DFT results

We ran r²SCAN+rVV10 on bilayer MoSSe in AbA/AbA stacking with the Se planes facing (bottom layer S-Mo-Se, top layer Se-Mo-S, read upward) (out-of-plane pressure of 1 GPa, stacking labeled bottom to top, anions in uppercase) (remark: not checked against measurements) and found that its generalised stacking-fault enthalpy measured from the AbA BcB registry is 95.64 meV per unit cell and its vertical distance between the nearest atomic planes of adjacent layers is 3.726 Å.